[DD-PBE0] an interstitial O2 molecule in amorphous InGaZnO4 (cooled at 270 K/ps), mean over sites beside voids (remark: a learned potential made the glass; not checked against measurements, and a related check on crystals missed): defect correlation energy U_eff = 0.45 eV